First-principles data

GGA-PBEsol predicts that iron-site copper (Cu_Fe) (next to 8 Fe) in D03 Fe3Ga in Fm-3m (substitution level 1/24) has an electronic DOS in a window of about ±0.4 eV centered on the Fermi energy of 0.933 states/eV per atom, a spin polarization near the Fermi level of -30.06 % and a highest spin magnetic moment among all atomic sites of 2.430 μB. r²SCAN gives Cu substituting for Mn in MnCo2Sn in Fm-3m (1 in 8) an electronic DOS in a window of about ±0.4 eV centered on the Fermi energy of 0.525 states/eV per atom, a spin polarization near the Fermi level of -9.89 %, a net spin magnetisation per cell of 40.1 μB and a highest spin magnetic moment among all atomic sites of 3.521 μB. r2SCAN-L predicts that a neutral Pd-on-Nb antisite (8-fold site) in Nb8Pd in I4/mmm (27-atom cell) has an electronic DOS in a window of about ±0.4 eV centered on the Fermi energy of 0.997 states/eV per atom. GGA-PBEsol gives the calcium manganese iron silicide CaMnFeSi2 in I-4m2 an electronic DOS in a window of about ±0.4 eV centered on the Fermi energy of 0.632 states/eV per atom, a spin polarization near the Fermi level of -29.23 % and a highest spin magnetic moment among all atomic sites of 1.961 μB. SOGGA gives strontium-site calcium (Ca_Sr) (site 2 of 2) in strontium iron cobalt oxide Sr3Fe2CoO9 in P-3m1 (substitution level 1/9) an electronic DOS in a window of about ±0.4 eV centered on the Fermi energy of 0.348 states/eV per atom, a spin polarization near the Fermi level of -51.78 %, a net spin magnetisation per cell of 27.95 μB and a highest spin magnetic moment among all atomic sites of 2.689 μB. optPBE-vdW predicts that intermetallic YbHg in Pm-3m (remark: doubtful) has an electronic DOS in a window of about ±0.4 eV centered on the Fermi energy of 0.527 states/eV per atom. r2SCAN+rVV10 gives copper-site palladium (Pd_Cu) (next to 5 In and 9 Ni) in intermetallic Ni5Cu3In4 in P3m1 (substitution level 1/9) an electronic DOS in a window of about ±0.4 eV centered on the Fermi energy of 0.537 states/eV per atom. HSE06 predicts that Hf2TiPt2Ni2As4 in Pm has an electronic DOS in a window of about ±0.4 eV centered on the Fermi energy of 0.194 states/eV per atom. TM gives bismuth-site germanium (Ge_Bi) (site 2 of 2) in barium bismuthate in P-1 (substitution level 1/6) an electronic DOS in a window of about ±0.4 eV centered on the Fermi energy of 0.099 states/eV per atom. r2SCAN+SOC gives Pt5Ag7 in Pm an electronic DOS in a window of about ±0.4 eV centered on the Fermi energy of 0.466 states/eV per atom. OFR2 gives a neutral missing tin atom (v_Sn) in intermetallic Au3InGaSn in P21/m (simulation box of 24 atoms) an electronic DOS in a window of about ±0.4 eV centered on the Fermi energy of 0.343 states/eV per atom. rMS-RPBEl gives gold-site indium (In_Au) in L10 AuCu in P4/mmm (substitution level 1/16) an electronic DOS in a window of about ±0.4 eV centered on the Fermi energy of 0.300 states/eV per atom. r²SCAN predicts that C15 TiCr2 has an electronic DOS in a window of about ±0.4 eV centered on the Fermi energy of 0.592 states/eV per atom. rVV10 predicts that a neutral missing selenium atom (v_Se) (site 3 of 6) in ZrTiSe3Te in Pm (simulation box of 24 atoms) has an electronic DOS in a window of about ±0.4 eV centered on the Fermi energy of 0.595 states/eV per atom. r²SCAN predicts that thallium-site zinc (Zn_Tl) in thallium copper nickel fluoride Tl2CuNiF6 in P4/mmm (substitution level 1/6) (remark: not the ground state) has an electronic DOS in a window of about ±0.4 eV centered on the Fermi energy of 0.083 states/eV per atom, a spin polarization near the Fermi level of -98.13 %, a net spin magnetisation per cell of 8 μB and a highest spin magnetic moment among all atomic sites of 1.763 μB. SG4 gives barium-site strontium (Sr_Ba) in Ba2NiSbO6 in I4/mmm (substitution level 1/6) (remark: doubtful: the average over energy may be far from the value at the Fermi level itself, and can even change the other way) an electronic DOS in a window of about ±0.4 eV centered on the Fermi energy of 0.382 states/eV per atom. vdW-DF2 gives zinc-site aluminum (Al_Zn) (site 1 of 3) in intermetallic La2Au3Zn4Ga in P-4m2 (substitution level 1/16) an electronic DOS in a window of about ±0.4 eV centered on the Fermi energy of 0.639 states/eV per atom. rVV10 gives gallium-site germanium (Ge_Ga) in intermetallic V6IrGa in Pm-3 (substitution level 1/4) an electronic DOS in a window of about ±0.4 eV centered on the Fermi energy of 1.021 states/eV per atom. GGA-PBEsol predicts that Sr3Pd4Sb4 in Immm has an electronic DOS in a window of about ±0.4 eV centered on the Fermi energy of 0.471 states/eV per atom. r²SCAN gives the indium selenide In3Se in R-3m an electronic DOS in a window of about ±0.4 eV centered on the Fermi energy of 0.360 states/eV per atom. LDA+SOC gives intermetallic Y2FeCo3 in P63/mmc an electronic DOS in a window of about ±0.4 eV centered on the Fermi energy of 1.310 states/eV per atom, a highest spin magnetic moment among all atomic sites of 1.835 μB and a largest single-atom μ_orb (magnitude) of 0.067 μB. r²SCAN gives a neutral Si vacancy (site 8 of 10) in GeSi13C2 in Cm (32-atom cell) an electronic DOS in a window of about ±0.4 eV centered on the Fermi energy of 0.147 states/eV per atom. AM05 gives intermetallic Ag3Cu3Al in R3m an electronic DOS in a window of about ±0.4 eV centered on the Fermi energy of 0.285 states/eV per atom. GGA-PBEsol predicts that a neutral N vacancy (site 3 of 3) in Ti2CN in P3m1 (48-atom cell) has an electronic DOS in a window of about ±0.4 eV centered on the Fermi energy of 0.297 states/eV per atom. MS0 predicts that arsenic-site lead (Pb_As) in La2Ir4AsP3 in P-4m2 (substitution level 1/4) has an electronic DOS in a window of about ±0.4 eV centered on the Fermi energy of 0.493 states/eV per atom. GGA-PBEsol gives Cd substituting for Mn in Heusler MnCo2Si in Fm-3m (25% Cd) an electronic DOS in a window of about ±0.4 eV centered on the Fermi energy of 0.458 states/eV per atom, a spin polarization near the Fermi level of 48.27 %, a net spin magnetisation per cell of 15 μB and a highest spin magnetic moment among all atomic sites of 2.775 μB. AM05 gives intermetallic Au2Cu13 in P-1 an electronic DOS in a window of about ±0.4 eV centered on the Fermi energy of 0.279 states/eV per atom. r²SCAN gives niobium-site gadolinium (Gd_Nb) in niobium monoxide in Pm-3m (substitution level 1/12) an electronic DOS in a window of about ±0.4 eV centered on the Fermi energy of 0.301 states/eV per atom, a spin polarization near the Fermi level of -1.25 %, a net spin magnetisation per cell of 6.965 μB and a highest spin magnetic moment among all atomic sites of 6.840 μB. HSE06 gives a neutral missing copper atom (v_Cu) in intermetallic Ir3Cu in C2/m (simulation box of 36 atoms) an electronic DOS in a window of about ±0.4 eV centered on the Fermi energy of 0.570 states/eV per atom. TASK predicts that intermetallic Ag3ZnIn8 in Pm-3m has an electronic DOS in a window of about ±0.4 eV centered on the Fermi energy of 0.355 states/eV per atom. HISS gives cobalt-site manganese (Mn_Co) (site 3 of 5) in intermetallic RuCo5Ni4 in Pm (Mn doping level: 20%) an electronic DOS in a window of about ±0.4 eV centered on the Fermi energy of 0.251 states/eV per atom, a spin polarization near the Fermi level of -20.42 %, a net spin magnetisation per cell of 16.73 μB and a highest spin magnetic moment among all atomic sites of 4.018 μB. MS1 predicts that the yttrium scandium selenide YSc6Se8 in I4/mmm has an electronic DOS in a window of about ±0.4 eV centered on the Fermi energy of 0.508 states/eV per atom.